Relaxed structures from a DFT study of a Si vacancy near the interface of SiO2 on Si0.75Ge0.25(110) strained to Si

They can include metastable forms and reference structures, such as a clean host or a free molecule. Learned potentials proposed many of the starting structures, and made any amorphous part.

A periodic cell (Ge24H6O73Si127, charge +1, net moment 1 μB), relaxed in r2SCAN:
230
Lattice="10.8886 0 0 0 11.5491 0 -0.1192 0.8476 31.2664" pbc="T T T"
Si 1.482 0.331 0.638
Si 7.921 2.167 0.649
Si 1.502 4.101 0.56
Si 7.949 6.088 0.646
Si 2.85 6.045 0.723
Si 1.456 7.907 0.668
Si 2.715 9.89 0.724
Si 2.892 2.207 0.789
Si 8.061 9.941 0.82
Si 6.617 0.221 0.856
Si 6.668 4.142 0.853
Si 6.693 8.045 0.861
Si 10.877 0.307 2.526
Si 9.482 2.21 2.478
Si 0.01 4.126 2.474
Si 9.482 6.029 2.482
Ge 0.003 7.953 2.585
Si 9.525 9.926 2.641
Si 3.973 9.913 2.716
Si 5.341 0.25 2.797
Si 4.037 2.184 2.806
Ge 5.392 4.128 2.833
Si 4.01 6.05 2.777
Ge 5.376 7.997 2.819
Si 8.149 2.2 4.489
Si 1.274 4.162 4.515
Si 8.188 6.045 4.514
Si 1.215 0.274 4.566
Si 6.778 0.29 4.633
Si 1.285 7.943 4.629
Ge 8.17 9.897 4.625
Ge 2.603 2.195 4.665
Si 6.84 4.135 4.684
Si 2.653 6.046 4.689
Si 6.804 7.942 4.698
Ge 2.627 9.903 4.659
Si 10.825 0.242 6.54
Ge 9.445 2.18 6.511
Ge 10.859 4.153 6.518
Si 9.481 6.087 6.489
Si 5.455 0.248 6.575
Ge 4.071 2.203 6.608
Si 5.451 4.145 6.586
Si 4.061 6.042 6.632
Si 5.417 7.966 6.609
Si 10.852 7.973 6.568
Si 4.07 9.897 6.579
Si 9.491 9.878 6.61
Ge 8.11 6.058 8.449
Ge 1.348 0.263 8.478
Si 6.791 0.256 8.507
Si 2.701 2.214 8.546
Si 8.094 2.194 8.499
Si 1.324 4.096 8.51
Si 6.729 4.127 8.533
Si 1.333 7.996 8.496
Si 2.739 9.868 8.522
Si 8.137 9.866 8.542
Si 6.71 7.981 8.571
Ge 2.686 6.039 8.665
Si 9.482 2.171 10.4
Si -0.021 4.068 10.421
Ge 9.54 6.048 10.414
Si 9.536 9.894 10.445
Si -0.021 11.807 10.442
Si 4.01 2.196 10.481
Ge 5.383 4.126 10.533
Si 0.048 7.976 10.453
Si 4.045 9.882 10.483
Ge 5.419 11.818 10.456
Si 5.413 7.993 10.564
Ge 3.937 6.119 10.896
Si 8.158 2.169 12.329
Si 1.31 4.07 12.342
Si 2.686 2.173 12.403
Si 6.815 4.079 12.415
Ge 8.142 6.056 12.395
Si 1.363 8.011 12.397
Si 2.733 9.881 12.433
Ge 8.198 9.916 12.402
Si 1.329 11.794 12.374
Si 6.782 11.838 12.409
Si 6.79 8.026 12.453
Ge 4.048 6.106 13.977
Si 4.063 2.178 14.303
Ge 9.535 2.221 14.255
Si 5.402 4.093 14.265
Si 0.034 4.16 14.3
Si 9.542 6.063 14.31
Si 0.025 7.95 14.332
Si 5.429 11.832 14.325
Si 5.425 8.032 14.358
Si 4.048 9.932 14.4
Si 9.522 9.869 14.37
Ge 0.037 11.782 14.374
Si 1.483 4.11 16.146
Si 2.754 6.045 16.054
Ge 8.179 2.209 16.249
Si 6.716 4.128 16.217
Ge 8.087 6.063 16.198
Si 8.084 9.886 16.244
Si 6.771 11.823 16.242
Si 2.796 2.173 16.267
Ge 1.332 7.971 16.345
Si 6.672 8.001 16.38
Si 2.724 9.928 16.379
Si 1.37 11.857 16.353
Si 0.19 4.195 18.058
Si 4.027 5.998 18.069
Si 9.531 5.951 18.053
Si 4.141 2.187 18.21
Si 9.644 2.342 18.163
Si 5.446 4.128 18.198
Si 10.695 7.973 18.236
Si 9.415 9.955 18.164
Si 5.478 11.796 18.212
Si -0.047 11.819 18.26
Si 5.27 7.947 18.368
Si 4.003 9.989 18.39
O 2.99 5.963 19.345
H 3.221 2.178 19.387
O 8.629 2.79 19.381
O 8.633 5.536 19.375
O 6.395 4.169 19.55
O 0.986 4.295 19.513
O 6.476 11.733 19.519
O 8.544 10.082 19.56
O 0.828 11.589 19.634
O 6.057 7.641 19.8
O 3.118 10.309 19.752
Si 7.965 4.166 19.939
Si 1.913 5.325 20.367
Si 0.303 7.919 20.524
Si 7.443 10.847 20.465
Si 1.763 10.665 20.589
O 1.056 6.548 20.983
O 1.086 9.257 20.995
H 9.863 7.931 21.162
Si 6.094 8.18 21.328
O 6.64 9.703 21.276
O 8.229 4.153 21.503
O 8.104 11.873 21.519
O 2.608 4.538 21.579
O 4.616 8.226 22.001
O 1.958 11.477 21.957
O 6.979 7.211 22.298
O 3.104 2.12 22.552
O 4.996 3.978 22.56
Si 3.396 3.705 22.697
Si 7.724 0.825 23.014
O 6.636 2.011 23.007
Si 8.725 4.603 22.958
O 9.182 6.165 23.024
Si 2.104 1.002 23.159
O 9.975 3.715 23.432
Si 8.093 7.276 23.496
Si 6.103 3.406 23.611
Si 4.435 8.349 23.611
O 0.734 1.711 23.651
O 8.411 8.869 23.662
O 9.061 1.264 23.779
O 7.025 11.164 23.79
O 7.387 4.365 23.859
O 3.197 9.297 23.982
Si 10.226 2.297 24.182
O 2.948 4.08 24.219
O 4.105 6.876 24.216
O 5.814 8.93 24.249
Si 7.225 9.713 24.424
O 2.72 11.801 24.461
O 0.794 10.131 24.84
H 0.358 9.277 24.875
O 5.328 3.26 25.036
Si 2.397 10.295 24.979
O 7.814 6.857 25.058
Si 3.879 3.805 25.531
Si 3.594 6.702 25.748
O 10.126 2.558 25.787
O 1.99 6.963 25.85
O 7.586 9.922 25.985
O 10.276 7.187 26.138
O 3.987 5.232 26.297
Si 8.801 6.497 26.297
O 9.075 4.904 26.351
O 3.219 2.699 26.491
O 2.874 10.037 26.512
H 6.656 12.25 26.507
O 4.355 7.84 26.596
Si 0.797 7.055 26.936
Si 9.466 3.457 26.962
Si 6.764 10.884 27.018
O 5.312 10.253 27.233
Si 4.061 9.267 27.302
O 8.132 2.816 27.637
O 8.12 7.059 27.649
O 1.368 1.325 27.808
Si 2.643 2.304 27.936
O 0.861 5.788 27.91
O 1.02 8.332 27.891
O 10.479 3.598 28.222
O 7.482 10.883 28.468
O 9.864 12.043 28.578
O 2.179 3.654 28.713
O 9.691 9.438 28.733
O 3.747 1.516 28.828
Si 0.793 4.48 28.831
O 3.828 8.872 28.864
Si 7.461 3.37 29.005
O 7.392 4.969 28.955
Si 7.419 6.569 29.011
Si 0.539 12.142 28.98
O 5.937 2.862 29.099
O 5.907 7.15 29.112
Si 0.369 9.198 29.07
Si 8.936 10.82 29.115
O 1.117 10.635 29.156
Si 4.796 2.081 29.918
Si 4.752 7.997 29.874
O 8.311 2.922 30.329
O 8.306 7.008 30.313
O 0.66 1.352 30.412
O 0.556 4.874 30.387
O 0.495 8.515 30.532
O 3.788 6.994 30.714
O 8.861 10.905 30.726
O 5.505 0.917 30.793
O 3.985 3.056 30.927
O 5.502 9.021 30.878
H 3.551 10.757 30.86
H 5.565 5.032 31.012

A periodic cell (Ge24H6O73Si127, charge +3, net moment 1 μB), relaxed in r2SCAN:
230
Lattice="10.8886 0 0 0 11.5491 0 -0.1192 0.8476 31.2664" pbc="T T T"
Si 1.504 4.093 0.527
Si 1.495 0.329 0.59
Si 7.947 2.156 0.616
Si 7.973 6.081 0.615
Si 1.465 7.907 0.634
Si 2.873 6.028 0.688
Si 2.741 9.881 0.681
Si 6.621 0.223 0.841
Si 2.918 2.2 0.755
Si 6.678 4.141 0.816
Si 6.7 8.052 0.825
Si 8.088 9.942 0.786
Si 9.497 2.209 2.447
Si 0.03 4.119 2.446
Si 0.018 0.3 2.49
Si 9.493 6.032 2.458
Ge 0.028 7.943 2.563
Si 9.541 9.931 2.611
Si 4.024 6.056 2.739
Si 3.979 9.916 2.683
Si 5.361 0.241 2.785
Si 4.042 2.187 2.782
Ge 5.417 4.115 2.797
Ge 5.402 7.992 2.791
Si 1.224 0.276 4.533
Si 8.173 2.198 4.454
Si 1.285 4.165 4.487
Si 8.209 6.042 4.486
Si 6.797 0.293 4.619
Ge 2.615 2.19 4.643
Si 2.668 6.041 4.646
Si 1.299 7.948 4.61
Ge 2.645 9.899 4.633
Ge 8.202 9.89 4.599
Si 6.857 4.137 4.652
Si 6.824 7.95 4.669
Si 10.835 0.237 6.509
Si 5.454 0.258 6.547
Ge 9.459 2.19 6.487
Si 5.467 4.137 6.542
Ge -0.004 4.16 6.499
Si 9.499 6.092 6.465
Ge 4.069 2.211 6.586
Si 4.094 6.045 6.568
Si 0.003 7.954 6.566
Si 5.426 7.976 6.561
Si 4.075 9.908 6.556
Si 9.515 9.874 6.59
Ge 8.131 6.054 8.422
Ge 1.317 0.273 8.467
Si 6.776 0.266 8.476
Si 2.692 2.207 8.522
Si 8.104 2.189 8.477
Si 1.354 4.115 8.517
Si 6.742 4.131 8.488
Si 1.363 7.993 8.524
Si 6.724 7.976 8.512
Si 2.725 9.887 8.488
Si 8.127 9.887 8.503
Ge 2.776 6.042 8.598
Si 9.467 2.188 10.388
Si -0.034 4.077 10.405
Ge 5.374 4.154 10.448
Ge 9.534 6.062 10.4
Si -0.005 8.023 10.43
Si 9.487 9.904 10.411
Ge 5.425 11.817 10.443
Si 10.836 11.814 10.437
Si 3.976 2.218 10.465
Si 5.437 8.036 10.483
Si 3.98 9.865 10.472
Si 8.097 2.195 12.294
Si 1.327 4.087 12.315
Ge 2.671 6.061 12.34
Si 2.673 2.171 12.408
Si 6.737 4.131 12.412
Ge 8.139 6.047 12.388
Si 1.312 8.04 12.372
Si 2.697 9.916 12.439
Ge 8.131 9.891 12.371
Si 1.315 11.811 12.361
Si 6.751 11.837 12.416
Si 6.712 7.953 12.458
Ge 9.499 2.244 14.232
Si 4.044 2.172 14.317
Si 0.019 4.171 14.299
Ge 4.127 6.067 14.303
Si 9.525 6.066 14.314
Ge -0.014 11.785 14.341
Si 5.409 11.828 14.34
Si 5.423 4.062 14.35
Si -0.014 7.965 14.35
Si 5.417 8.046 14.419
Si 4.018 9.93 14.407
Si 9.475 9.855 14.366
Si 1.452 4.097 16.16
Si 2.708 6.037 16.236
Ge 8.079 6.056 16.207
Si 2.767 2.164 16.274
Ge 8.21 2.205 16.273
Si 6.741 4.095 16.286
Si 8.084 9.901 16.263
Si 6.769 11.831 16.251
Si 1.324 11.856 16.341
Ge 1.297 7.981 16.372
Si 6.692 8.017 16.406
Si 2.693 9.933 16.386
Si 0.185 4.196 18.091
Si 9.518 5.947 18.069
Si 4.108 2.178 18.226
Si 9.661 2.329 18.199
Si 4.029 5.998 18.191
Si 9.409 9.963 18.187
Si 5.465 11.803 18.217
Si 5.432 4.113 18.258
Si 10.67 7.974 18.271
Si -0.047 11.811 18.288
Si 5.281 7.953 18.383
Si 3.999 9.986 18.391
O 8.574 5.517 19.347
H 3.178 2.151 19.393
O 8.595 2.768 19.369
O 1.038 4.329 19.5
O 3.049 6.008 19.502
O 6.454 11.742 19.521
O 6.369 4.124 19.613
O 8.509 10.085 19.557
O 0.862 11.581 19.63
O 6.084 7.674 19.802
O 3.132 10.289 19.759
Si 7.951 4.143 19.956
Si 1.912 5.339 20.437
Si 7.425 10.862 20.476
Si 0.288 7.927 20.563
Si 1.784 10.658 20.605
O 1.008 6.542 21.022
O 1.095 9.256 21.009
H 9.84 7.971 21.181
Si 6.096 8.196 21.339
O 6.624 9.726 21.295
O 8.3 4.143 21.499
O 8.104 11.893 21.507
O 2.558 4.521 21.646
O 4.612 8.222 21.995
O 1.986 11.479 21.959
O 6.987 7.223 22.294
O 3.141 2.112 22.577
O 4.994 4.002 22.573
Si 3.402 3.7 22.734
Si 7.733 0.849 23.006
O 6.647 2.034 22.992
Si 8.757 4.62 22.96
O 9.198 6.187 23.014
Si 2.127 1 23.169
O 10.008 3.743 23.453
Si 8.102 7.289 23.491
O 0.755 1.718 23.638
Si 6.119 3.427 23.605
Si 4.435 8.35 23.607
O 8.411 8.883 23.664
O 9.078 1.29 23.752
O 7.405 4.387 23.838
O 7.043 11.188 23.789
O 3.182 9.277 23.98
Si 10.25 2.307 24.169
O 4.133 6.872 24.217
O 5.808 8.956 24.232
O 2.965 4.07 24.259
Si 7.223 9.731 24.415
O 2.723 11.789 24.472
H 0.352 9.268 24.818
O 0.784 10.124 24.842
O 5.368 3.275 25.043
O 7.824 6.859 25.05
Si 2.387 10.282 24.974
Si 3.922 3.81 25.551
Si 3.626 6.7 25.749
O 10.15 2.543 25.78
O 2.021 6.957 25.851
O 7.566 9.931 25.984
O 10.298 7.168 26.116
O 9.083 4.894 26.337
O 4.025 5.238 26.317
Si 8.82 6.488 26.272
H 6.633 0.718 26.499
O 3.278 2.696 26.515
O 2.865 10.026 26.51
O 4.382 7.848 26.592
Si 9.481 3.447 26.937
Si 0.815 7.042 26.916
Si 6.748 10.901 27.007
Si 4.06 9.27 27.289
O 5.3 10.271 27.262
O 8.143 2.808 27.614
O 8.149 7.049 27.634
O 1.392 1.31 27.784
Si 2.663 2.292 27.932
O 0.882 5.778 27.902
O 1.014 8.318 27.881
O 10.485 3.586 28.21
O 7.48 10.907 28.457
O 9.878 12.042 28.539
O 2.184 3.63 28.726
O 9.684 9.437 28.736
O 3.746 1.496 28.847
Si 0.801 4.466 28.808
O 3.82 8.859 28.855
Si 0.551 12.13 28.942
Si 7.479 3.362 28.976
O 7.41 4.963 28.966
Si 7.437 6.563 28.981
Si 0.364 9.189 29.048
O 5.957 2.847 29.088
O 5.925 7.141 29.094
Si 8.939 10.833 29.08
O 1.118 10.623 29.154
Si 4.762 7.986 29.836
Si 4.816 2.071 29.901
O 8.33 2.912 30.308
O 8.319 7.019 30.293
O 0.665 1.341 30.383
O 0.553 4.86 30.372
O 0.496 8.502 30.518
O 3.809 6.979 30.694
O 8.873 10.945 30.7
O 5.515 0.905 30.788
H 3.581 10.759 30.822
O 4.028 3.06 30.924
O 5.508 9.008 30.856
H 5.577 5.017 30.975

A periodic cell (Ge24H6O73Si127, charge +4), relaxed in r2SCAN:
230
Lattice="10.8886 0 0 0 11.5491 0 -0.1192 0.8476 31.2664" pbc="T T T"
Si 1.497 4.092 0.517
Si 1.492 0.33 0.578
Si 7.954 2.152 0.607
Si 7.978 6.079 0.607
Si 1.459 7.909 0.626
Si 2.924 2.199 0.745
Si 2.877 6.022 0.681
Si 2.748 9.877 0.67
Si 6.613 0.227 0.838
Si 6.675 4.144 0.807
Si 6.696 8.058 0.815
Si 8.093 9.945 0.777
Si 9.495 2.211 2.442
Si 0.035 4.116 2.441
Si 0.025 0.296 2.483
Si 9.49 6.034 2.455
Ge 0.033 7.94 2.562
Si 9.538 9.934 2.606
Si 4.023 6.058 2.734
Si 3.976 9.917 2.676
Si 5.361 0.236 2.785
Si 4.036 2.19 2.777
Ge 5.423 4.108 2.792
Ge 5.409 7.986 2.787
Si 8.175 2.195 4.449
Si 1.226 0.272 4.527
Si 1.286 4.165 4.481
Si 8.212 6.039 4.483
Si 6.797 0.294 4.617
Ge 2.618 2.182 4.644
Si 2.674 6.035 4.644
Si 1.3 7.946 4.608
Ge 2.651 9.891 4.63
Ge 8.206 9.887 4.597
Si 6.857 4.138 4.651
Si 6.823 7.953 4.668
Si 10.838 0.23 6.502
Si 5.456 0.253 6.548
Ge 9.463 2.187 6.481
Si 5.468 4.133 6.539
Ge 0 4.155 6.497
Si 9.501 6.091 6.461
Ge 4.07 2.208 6.585
Si 4.097 6.043 6.562
Si 0.008 7.948 6.568
Si 5.429 7.972 6.56
Si 4.075 9.907 6.556
Si 9.518 9.87 6.588
Ge 8.134 6.051 8.418
Ge 1.314 0.269 8.463
Si 6.778 0.262 8.476
Si 2.688 2.201 8.519
Si 8.108 2.183 8.473
Si 1.361 4.118 8.514
Si 6.749 4.125 8.48
Si 1.371 7.983 8.524
Si 6.727 7.976 8.511
Si 2.724 9.883 8.488
Si 8.13 9.884 8.501
Ge 2.798 6.038 8.6
Si 9.467 2.185 10.385
Si -0.034 4.075 10.401
Ge 5.379 4.136 10.439
Ge 9.534 6.062 10.399
Si -0.004 8.02 10.428
Si 9.487 9.901 10.411
Ge 5.423 11.812 10.444
Si 10.835 11.811 10.437
Si 3.968 2.209 10.464
Si 5.432 8.028 10.476
Si 3.978 9.86 10.471
Si 8.092 2.196 12.291
Si 1.318 4.076 12.316
Si 2.673 2.166 12.411
Si 6.733 4.136 12.412
Ge 8.137 6.047 12.386
Ge 2.63 6.059 12.411
Si 1.3 8.047 12.38
Si 2.698 9.915 12.441
Ge 8.128 9.89 12.371
Si 1.313 11.809 12.361
Si 6.748 11.836 12.417
Si 6.707 7.953 12.454
Ge 9.491 2.244 14.231
Si 4.039 2.17 14.322
Si 0.012 4.167 14.303
Ge 4.133 6.065 14.324
Si 9.521 6.067 14.313
Ge -0.019 11.784 14.342
Si 5.409 11.824 14.344
Si 5.421 4.056 14.353
Si -0.022 7.966 14.36
Si 5.421 8.046 14.421
Si 4.015 9.93 14.411
Si 9.467 9.856 14.369
Si 1.444 4.098 16.164
Si 2.706 6.035 16.249
Ge 8.079 6.051 16.206
Si 2.765 2.161 16.281
Ge 8.209 2.203 16.278
Si 6.734 4.095 16.29
Si 8.085 9.902 16.27
Si 6.761 11.833 16.259
Si 1.319 11.855 16.342
Ge 1.292 7.982 16.38
Si 6.692 8.02 16.41
Si 2.694 9.932 16.39
Si 0.186 4.198 18.101
Si 9.509 5.951 18.074
Si 4.097 2.176 18.236
Si 9.656 2.33 18.206
Si 4.026 6.001 18.203
Si 9.405 9.965 18.197
Si 5.464 11.802 18.227
Si 5.43 4.108 18.268
Si 10.672 7.972 18.281
Si -0.041 11.81 18.294
Si 5.287 7.952 18.389
Si 3.995 9.984 18.398
O 8.564 5.514 19.343
H 3.167 2.146 19.402
O 8.588 2.768 19.369
O 1.038 4.338 19.505
O 3.048 6.013 19.511
O 6.456 11.745 19.525
O 6.364 4.121 19.621
O 8.507 10.087 19.562
O 0.869 11.582 19.631
O 6.09 7.678 19.803
O 3.129 10.28 19.763
Si 7.947 4.142 19.966
Si 1.913 5.343 20.451
Si 7.424 10.866 20.486
Si 0.285 7.93 20.58
Si 1.785 10.66 20.615
O 1.006 6.545 21.031
O 1.087 9.261 21.016
H 9.832 7.972 21.185
Si 6.097 8.197 21.345
O 6.62 9.729 21.297
O 8.309 4.146 21.502
O 8.107 11.899 21.509
O 2.561 4.522 21.652
O 4.61 8.22 21.993
O 1.994 11.484 21.962
O 6.991 7.225 22.292
O 3.15 2.115 22.578
O 5 4.008 22.576
Si 3.409 3.703 22.74
Si 7.738 0.855 23.01
O 6.652 2.041 22.992
Si 8.765 4.625 22.965
O 9.203 6.192 23.014
Si 2.135 1.005 23.173
O 10.016 3.748 23.454
Si 8.104 7.293 23.492
O 0.763 1.723 23.636
Si 6.125 3.433 23.609
Si 4.433 8.351 23.606
O 8.412 8.886 23.664
O 9.085 1.294 23.75
O 7.411 4.392 23.839
O 7.047 11.192 23.79
O 3.18 9.279 23.976
Si 10.258 2.31 24.168
O 4.136 6.873 24.216
O 5.808 8.96 24.225
O 2.97 4.072 24.263
Si 7.222 9.735 24.414
O 2.729 11.792 24.475
H 0.346 9.277 24.799
O 0.782 10.131 24.835
O 5.375 3.28 25.047
O 7.823 6.861 25.049
Si 2.385 10.284 24.97
Si 3.929 3.815 25.554
Si 3.63 6.703 25.749
O 10.157 2.544 25.779
O 2.025 6.96 25.851
O 7.557 9.933 25.986
O 10.3 7.165 26.111
O 9.082 4.894 26.335
O 4.03 5.242 26.321
Si 8.822 6.488 26.267
H 6.625 0.723 26.495
O 3.285 2.7 26.518
O 2.858 10.025 26.508
O 4.387 7.853 26.59
Si 9.483 3.447 26.931
Si 0.817 7.041 26.91
Si 6.74 10.907 27.004
Si 4.057 9.274 27.284
O 5.293 10.279 27.269
O 8.145 2.809 27.61
O 8.152 7.05 27.631
O 1.396 1.308 27.778
Si 2.664 2.292 27.929
O 0.887 5.779 27.9
O 1.007 8.317 27.879
O 10.483 3.585 28.208
O 7.475 10.915 28.455
O 9.879 12.043 28.527
O 2.183 3.626 28.732
O 9.676 9.438 28.745
O 3.744 1.495 28.849
Si 0.801 4.465 28.8
O 3.814 8.858 28.851
Si 0.551 12.128 28.931
Si 7.483 3.364 28.968
O 7.415 4.964 28.975
Si 7.438 6.564 28.974
Si 0.358 9.188 29.043
O 5.963 2.846 29.089
O 5.924 7.138 29.091
Si 8.935 10.84 29.07
O 1.114 10.621 29.156
Si 4.76 7.986 29.824
Si 4.818 2.07 29.894
O 8.335 2.913 30.304
O 8.316 7.029 30.289
O 0.661 1.338 30.376
O 0.548 4.858 30.368
O 0.494 8.496 30.515
O 3.809 6.981 30.691
O 8.87 10.967 30.693
O 5.512 0.902 30.787
O 5.506 9.005 30.85
H 3.587 10.764 30.811
O 4.037 3.063 30.923
H 5.575 5.01 30.967

A periodic cell (Ge24H6O73Si127, net moment 2 μB), relaxed in r2SCAN:
230
Lattice="10.8886 0 0 0 11.5491 0 -0.1192 0.8476 31.2664" pbc="T T T"
Si 1.501 0.322 0.628
Si 7.941 2.16 0.639
Si 1.518 4.094 0.554
Si 7.973 6.079 0.637
Si 2.871 6.036 0.693
Si 1.474 7.899 0.666
Si 2.735 9.882 0.717
Si 2.911 2.2 0.783
Si 6.69 4.134 0.837
Si 8.081 9.932 0.814
Si 6.64 0.213 0.858
Si 6.714 8.035 0.852
Si 0.01 0.3 2.513
Si 9.503 2.2 2.463
Si 0.026 4.119 2.463
Si 9.502 6.024 2.471
Ge 0.024 7.947 2.584
Si 9.548 9.92 2.631
Si 4.032 6.045 2.734
Si 3.992 9.907 2.711
Si 5.365 0.241 2.796
Si 4.059 2.177 2.798
Ge 5.412 4.122 2.812
Ge 5.399 7.993 2.806
Si 8.172 2.191 4.474
Si 1.288 4.16 4.5
Si 8.212 6.042 4.503
Si 1.232 0.278 4.555
Si 6.804 0.28 4.634
Si 2.673 6.044 4.632
Si 1.306 7.939 4.628
Ge 8.207 9.884 4.623
Ge 2.619 2.199 4.652
Si 6.868 4.125 4.658
Si 6.827 7.94 4.685
Ge 2.64 9.905 4.652
Si 10.834 0.247 6.524
Ge 9.449 2.192 6.51
Si 5.471 4.149 6.542
Ge -0.006 4.158 6.513
Si 9.505 6.09 6.481
Si 5.456 0.257 6.562
Ge 4.076 2.211 6.6
Si 4.074 6.037 6.554
Si 0.029 7.944 6.6
Si 5.429 7.964 6.579
Si 4.082 9.896 6.572
Si 9.541 9.867 6.609
Ge 8.115 6.073 8.429
Ge 1.331 0.252 8.473
Si 6.786 0.276 8.491
Si 2.682 2.2 8.529
Si 8.079 2.223 8.495
Si 1.364 4.121 8.502
Si 6.701 4.162 8.518
Si 1.422 7.924 8.542
Si 6.728 8.009 8.539
Si 2.735 9.858 8.51
Si 8.144 9.895 8.505
Ge 2.893 5.964 8.666
Ge 5.405 0.288 10.442
Si 9.47 2.206 10.391
Si -0.011 4.086 10.409
Ge 5.207 4.309 10.418
Ge 9.54 6.063 10.399
Si 0.034 8.007 10.437
Si 9.515 9.897 10.414
Si 10.838 11.823 10.437
Si 3.984 2.251 10.46
Si 5.411 7.982 10.485
Si 4.023 9.866 10.474
Ge 2.823 6.021 12.174
Si 8.069 2.244 12.279
Si 1.346 4.128 12.328
Si 2.661 2.184 12.391
Si 6.68 4.175 12.352
Ge 8.12 6.071 12.376
Si 1.368 7.97 12.371
Si 6.724 8.007 12.428
Si 2.697 9.895 12.417
Ge 8.157 9.911 12.379
Si 1.33 11.806 12.354
Si 6.765 11.856 12.396
Ge 9.486 2.262 14.214
Si 4.05 2.184 14.294
Si 5.413 4.092 14.326
Si 0.017 4.174 14.273
Ge 4.081 6.077 14.287
Si 9.526 6.075 14.295
Si 0.003 7.969 14.318
Ge -0.012 11.806 14.328
Si 5.411 11.835 14.32
Si 5.417 8.036 14.392
Si 4.027 9.928 14.385
Si 9.501 9.865 14.354
Si 1.45 4.108 16.143
Si 2.723 6.043 16.24
Ge 8.081 6.062 16.192
Si 8.09 9.906 16.245
Si 6.767 11.83 16.239
Si 2.772 2.176 16.253
Ge 8.203 2.206 16.257
Si 6.74 4.101 16.255
Si 1.334 11.867 16.321
Ge 1.301 7.978 16.35
Si 6.691 8.024 16.382
Si 2.695 9.936 16.365
Si 0.188 4.2 18.065
Si 9.517 5.947 18.053
Si 4.116 2.184 18.2
Si 9.662 2.334 18.173
Si 5.44 4.117 18.224
Si 4.029 5.995 18.186
Si 10.666 7.979 18.244
Si 9.409 9.973 18.165
Si 5.459 11.801 18.197
Si -0.04 11.819 18.259
Si 5.283 7.951 18.358
Si 3.996 9.985 18.368
H 3.199 2.164 19.38
O 8.619 2.761 19.38
O 8.599 5.514 19.361
O 1.043 4.338 19.486
O 3.098 5.99 19.546
O 6.434 11.74 19.527
O 6.38 4.12 19.589
O 8.519 10.104 19.554
O 0.855 11.591 19.625
O 6.087 7.681 19.795
O 3.133 10.29 19.754
Si 7.958 4.137 19.935
Si 1.913 5.341 20.424
Si 0.284 7.93 20.525
Si 7.422 10.866 20.459
Si 1.778 10.658 20.579
O 1.014 6.552 21.006
O 1.088 9.259 20.997
H 9.85 7.969 21.178
Si 6.104 8.198 21.324
O 6.641 9.725 21.301
O 8.264 4.133 21.496
O 8.087 11.897 21.51
O 2.513 4.518 21.666
O 4.625 8.226 22.001
O 1.973 11.471 21.952
O 6.986 7.224 22.295
O 3.115 2.109 22.592
O 4.965 3.996 22.578
Si 3.37 3.7 22.737
Si 8.733 4.609 22.947
Si 7.71 0.842 23.005
O 6.619 2.025 23.005
O 9.19 6.17 23.011
Si 2.1 0.986 23.16
O 9.979 3.728 23.449
Si 8.104 7.284 23.486
O 0.724 1.7 23.636
Si 6.095 3.425 23.605
Si 4.447 8.344 23.609
O 8.42 8.878 23.659
O 9.047 1.282 23.771
O 7.381 4.384 23.835
O 7.025 11.176 23.789
O 3.203 9.282 23.986
Si 10.225 2.299 24.176
O 4.128 6.869 24.219
O 5.822 8.935 24.247
O 2.944 4.068 24.267
Si 7.231 9.722 24.414
O 2.695 11.782 24.47
O 0.789 10.086 24.842
H 0.364 9.227 24.858
O 5.348 3.276 25.045
O 7.836 6.86 25.05
Si 2.389 10.272 24.979
Si 3.901 3.806 25.559
O 10.137 2.545 25.784
Si 3.619 6.703 25.753
O 2.015 6.965 25.855
O 7.596 9.928 25.976
O 10.3 7.173 26.128
O 9.089 4.894 26.338
O 4.01 5.238 26.317
Si 8.821 6.489 26.286
O 3.263 2.689 26.52
O 2.871 10.024 26.513
H 6.684 12.263 26.502
O 4.382 7.849 26.588
Si 0.816 7.042 26.935
Si 9.477 3.447 26.955
Si 6.777 10.894 27.006
O 5.313 10.28 27.203
Si 4.077 9.275 27.292
O 8.14 2.808 27.623
O 8.145 7.049 27.639
O 1.384 1.312 27.8
O 0.884 5.764 27.894
O 1.027 8.31 27.902
Si 2.66 2.286 27.95
O 10.488 3.588 28.216
O 7.49 10.877 28.458
O 9.876 12.034 28.562
O 2.188 3.635 28.722
O 9.698 9.431 28.722
O 3.754 1.492 28.846
Si 0.804 4.466 28.83
O 7.397 4.959 28.932
O 3.857 8.884 28.853
Si 7.468 3.36 28.993
Si 7.436 6.559 28.999
Si 0.55 12.13 28.972
O 5.944 2.846 29.081
O 5.927 7.15 29.088
Si 0.373 9.187 29.072
O 1.126 10.622 29.142
Si 8.946 10.815 29.105
Si 4.814 2.069 29.921
Si 4.772 7.992 29.857
O 8.32 2.913 30.312
O 8.325 6.993 30.298
O 0.673 1.34 30.401
O 0.563 4.867 30.38
O 0.492 8.516 30.537
O 3.794 6.983 30.668
O 8.875 10.904 30.713
O 5.529 0.908 30.79
H 3.567 10.746 30.849
O 4.009 3.054 30.922
O 5.521 9.007 30.868
H 5.598 5.028 30.985
